Simulation summary

formula & symmetry & system & theory & remark & result \\
\hline
TiWPt2Si4 & P4/mmm, tetragonal & - & vdW-DF-cx & - & density of electronic states g(E) within roughly 0.4 eV on either side of the Fermi level 0.484 states/eV per atom \\
Cu2In & Fd-3m, cubic & - & vdW-DF2 & doubtful & density of electronic states g(E) within roughly 0.4 eV on either side of the Fermi level 0.288 states/eV per atom \\
Nb2Mo3 & P4/mmm, tetragonal & H_i (q = 0) center, 40-atom cell & DFT-PBEsol & - & density of electronic states g(E) within roughly 0.4 eV on either side of the Fermi level 0.572 states/eV per atom \\
Mg6Sn5Bi & Immm, orthorhombic & - & N12 & - & density of electronic states g(E) within roughly 0.4 eV on either side of the Fermi level 0.448 states/eV per atom \\
TaNb2Mo3 & Cmm2, orthorhombic & - & DFT-r2SCAN & - & density of electronic states g(E) within roughly 0.4 eV on either side of the Fermi level 0.708 states/eV per atom \\
HfZr11Al12 & Imm2, orthorhombic & - & r2SCAN+SOC & - & density of electronic states g(E) within roughly 0.4 eV on either side of the Fermi level 0.702 states/eV per atom \\
MoRh4 & C2/m, monoclinic & Mn_Mo center, 1 in 6 & DFT-PBEsol & - & density of electronic states g(E) within roughly 0.4 eV on either side of the Fermi level 1.110 states/eV per atom; spin polarisation near the Fermi level 0.76 %; total spin magnetic moment of the cell 3.101 μ_B; maximum local spin moment 3.073 μ_B \\
Mg2HfZrRh4 & P4/mmm, tetragonal & Ta_Hf center, 1 in 4 & rev-vdW-DF2 & - & density of electronic states g(E) within roughly 0.4 eV on either side of the Fermi level 0.390 states/eV per atom \\
CaNb2Ru3 & P4/mmm, tetragonal & Au_Ru center (14-fold site), 1 in 12 & MS-B86bl & - & density of electronic states g(E) within roughly 0.4 eV on either side of the Fermi level 0.627 states/eV per atom \\
BaPdP & P2_13, cubic & C_i (q = 0) center, 24-atom cell & r2SCAN-L & - & density of electronic states g(E) within roughly 0.4 eV on either side of the Fermi level 0.446 states/eV per atom \\
Ti6ZnGa & Pm-3 & Al substituting for Ga, 1 in 4 & r2SCAN+SOC & - & density of electronic states g(E) within roughly 0.4 eV on either side of the Fermi level 1.089 states/eV per atom \\
CrPt2 & Fmmm & neutral B interstitial, 36-atom cell & DFT-r2SCAN & - & density of electronic states g(E) within roughly 0.4 eV on either side of the Fermi level 0.667 states/eV per atom; spin polarisation near the Fermi level 0.64 %; total spin magnetic moment of the cell 0.101 μ_B; maximum local spin moment 2.950 μ_B \\
Na3LiPo4Se4S4 & C222, orthorhombic & - & DFT-PBEsol & - & density of electronic states g(E) within roughly 0.4 eV on either side of the Fermi level 0.234 states/eV per atom; ΔH_mix relative to NaPoSeS (I-4m2) and LiPoSeS (I-4m2) 2.727 meV atom⁻¹ \\
α-molybdenum diboride & - & Zr_Mo center, 12.5% Zr & DFT-HSE06 & - & density of electronic states g(E) within roughly 0.4 eV on either side of the Fermi level 0.357 states/eV per atom \\
Au14AgAl & P4/mmm & neutral Au vacancy (site 4 of 5), 32-atom cell & DFT-r2SCAN & - & density of electronic states g(E) within roughly 0.4 eV on either side of the Fermi level 0.287 states/eV per atom \\
Sc4CSe3 & Cmmm & Mo substituting for Sc (12-fold site), 1 in 16 & DFT (LDA) & - & density of electronic states g(E) within roughly 0.4 eV on either side of the Fermi level 0.402 states/eV per atom \\